Computed values

Within DFT (PBE), a neutral W-on-Hf antisite in HfWO4 [P4/mmm] (24-atom cell) is found to have a density of states within about 0.4 eV of the Fermi energy of 0.798 states/eV per atom.

Within DFT (PBE), In3AlGaN2As3 [Cm] is found to have a V/N of 21 Å³/atom.

B1 barium oxide(001) surface (8.2 Å film) was studied in DFT (PBEsol), where its ionization energy equals 3.1 eV. As measured, BaO (Fm-3m) has an ionisation energy of 5 eV (photoemission threshold).

La4N2S3 [Pnnm] was studied in HSE03, where its computed E_gap equals 1.8 eV.